Simulation summary

formula	symmetry	case	method	remark	result
alpha-Al₂O₃	-	interstitial Fe, charge state +2, free-carrier scattering neglected, defect concentration 1 × 10²⁰ cm⁻³, directionally averaged	HSE06 (partly with r2SCAN force constants) + T-matrix and Boltzmann transport	the same calculation in r2SCAN missed its lab check on dopants that give free carriers; the defect's scattering is probably a little low	κL (300 K, massless defect, IFC perturbation only) 31.1 W/(m·K)
amorphous mixed oxide of indium, gallium and zinc in the atomic proportions 4:2:3	-	O atom (of a hydroxyl; neighbours Zn at 1.89 Å (which has 4 O), Zn at 1.93 Å (4 O); H at 0.977 Å; 0.98 Å from the defect) at interstitial H (charge +1; as a hydroxyl; nearest metals Zn at 2.4 Å, Zn at 2.5 Å, Zn at 2.6 Å, In at 2.8 Å and In at 3.6 Å)	DFT-r2SCAN	not checked against measurements; a learned potential made the glass; includes a lasting rearrangement of the glass; without the cell's charged background, about 0.2 eV higher per unit of positive charge; with the core hole its sign may differ	initial-state O 1s core-level shift (CLS) from the mean O binding energy in the defect-free film 0.21 eV; initial-state O 1s core-level binding energy shift relative to the same atom in the defect-free structure 0.53 eV
bilayer of α-In2Se3 (fourfold side down) in AbBcA BaAcB stacking	-	stacking written from the bottom layer up, anion sites capitalized	r2SCAN+rVV10	rough, as the gap is nearly or fully closed; a layer's own planes slip at some shifts, so it may keep its form only by symmetry	interlayer spacing d (between the facing atomic planes) 3.108 Å; interlayer shear mode of rigid layers 11.9 cm^-1; layer-breathing mode (LBM) frequency for rigid layers 21.3 cm^-1
the gas-phase dissociation IrCl(CO)3 → IrCl(CO)2 + CO	-	-	ωB97M-V//ωB97X-D3(BJ)	not checked against measurements	D_0 1.46 eV
Mo1 Si2	#139	unsupported (110) film with a thickness of 1.81 nm, made, 8 atomic planes, ordered array of 5.6 O adatoms per nm² on the upper surface, at 300 K, current flow in the [11̄1̄] direction	DFT-r2SCAN	not checked against measurements	Sharvin conductance per unit width 4.91 G₀/nm; area-specific ballistic conductance G_bal/A 0.210 ×10¹⁵ S/m²; ballistic conductance per unit area relative to bulk 1.55; conductivity ratio σ/σ_bulk assuming equal, constant relaxation times 0.875; ballistic conductance normalised by that of the bare film for the same transport direction 0.767
a free-standing (0001) film of 4 cation layers cut from wurtzite (P63mc) AlN	-	2×2 cell, with 1 × (N³⁻ added on the positive face and N³⁻ taken off on the negative face) per 33 Å² cell	r2SCAN+rVV10	not checked against measurements	d_1,2 (cation layers numbered from the P+ surface) 2.477 Å; d_2,3 (cation layers numbered from the P+ surface) 2.483 Å; d_3,4 (cation layers numbered from the P+ surface) 2.459 Å
interstitial O in amorphous In-Ga-Zn-O with an In:Ga:Zn atomic ratio of 1:4:1	-	at a site where it rests at charge 0 as a peroxide ion, with O bonded to Ga at 1.84 Å, Zn at 2.04 Å, and O bonded to In at 2.22 Å, Ga at 2.28 Å	DFT-r2SCAN	a learned potential made the glass; not checked against measurements, and a related check on crystals missed; a single hole may be bound too weakly; one site in one model; includes a lasting rearrangement of the glass; a lower form of another sort isn't counted; the holes would rather be in the valence band	charge-state transition level (−1/−2) under the CBM 1.62 eV; charge-state transition level (−1/−2) referenced to the VBM -0.06 eV
initially bare Mo(110), after adsorbing 1.2 H per nm²	-	reaction H(g) → H(surface), 0.84 nm² cell	rev-vdW-DF2//r2SCAN+rVV10	r2SCAN+rVV10 missed its lab check	average reaction energy from zero to this coverage -3.13 eV
gaseous Cd2I4, the dimer of CdI2	-	from the crystal with space group P-3m1, 1 formula unit per primitive cell	rev-vdW-DF2	-	dipole moment μ 0.00 D; lowest harmonic wavenumber 8 cm^-1
polar Pca2₁ ZrO₂ with anion-site N at 3.12% and charge-compensating O vacancies at 1.56% of the O sites	-	single-domain (111)-oriented film, +2% biaxial strain, Zr₃₂O₆₁N₂ supercell, axis 1 along the long axis, axis 3 along the polarization referenced to fluorite	DFT-r2SCAN	not checked against measurements	33 component of the piezoelectric stress tensor e -1.12 C m⁻²; 31 component of the piezoelectric stress tensor e -2.43 C m⁻²; 32 component of the piezoelectric stress tensor e -1.85 C m⁻²; 15 component of the piezoelectric stress tensor e -0.36 C m⁻²; 24 component of the piezoelectric stress tensor e 0.76 C m⁻²
product complex (PC) for the ligand exchange TaBr₅(g) + AlCl₃(g) → TaBr₄Cl(g) + AlBrCl₂(g)	-	S = 0	ωB97X-D3(BJ)	-	r_Al–Br (bond formed during the reaction) 2.23 Å; Mayer bond order for the aluminum–bromine bond established in the course of the reaction 1.23
aqueous [Sb(HO₂)₃(OH)₃]⁻ ion	-	octahedral, singlet, ligand bound by 3 O, protonated at O ×3; ligand, in any protonation state: peroxide	B3LYP-D4/C-PCM with no outer waters	-	minimum Sb–O_ligand bond length 2.058 Å; longest bond length from Sb to the ligand's O 2.078 Å; shortest Sb–O(hydroxide) distance 1.994 Å; greatest antimony–oxygen distance to coordinated OH⁻ 2.040 Å
a 5-atom Cu cluster on bare WC(0001), ending in W	-	lowest form found, unreacted with the surface	DFT-PBEsol	the same calculation in r2SCAN+rVV10 missed its lab check	energy per atom to break the cluster up completely into isolated adatoms on the surface 0.26 eV; E_detach (one atom to an isolated adatom) 0.42 eV; energy per atom above the bulk-metal reference 0.07 eV; Eb/n relative to isolated gas-phase atoms (positive = bound) 4.01 eV; energy to split into supported clusters of 3 and 2 atoms 0.68 eV
Ga1 In1 O4 Zn1	#10	vacancy on the Zn sublattice, Ga and Zn ordered in rows, charge +1, spin 1/2, about C1 symmetry, nucleus: O with 1 O at 1.32 Å and 1 In at 2.37 Å, part of the defect and with the most spin	DD-PBE0 on HSE06 geometries	the state is in doubt	Fermi contact hyperfine coupling a_iso of ¹⁷O -54.1 MHz; uniaxial hyperfine constant b of the oxygen-17 nucleus (A∥ = a + 2b) -99.5 MHz; ¹⁷O NQCC 18.2 MHz; N↑ − N↓ in the atom's Voronoi cell 0.579 electrons
Langmuir–Hinshelwood reaction H₂O* + I* → HI* + OH* on the Si termination of PtSi(011) (axis convention b < a < c)	-	-	r2SCAN+rVV10//rev-vdW-DF2	the same calculation in rev-vdW-DF2 missed its lab check	E_act vs. separately adsorbed reactants 0.54 eV
HCl-dosed β-Si₃N₄(0001) with 6.0 nm⁻² NH₂ and 6.0 nm⁻² NH, at HCl coverage 5.3 nm⁻²	-	reaction HCl(g) → HCl(surface, split or whole), cell area 1.50 nm²	HSE06//r2SCAN+rVV10	not checked against measurements	average reaction energy from zero to this coverage -0.90 eV; average reaction energy from 4.0 per nm² to this coverage -1.01 eV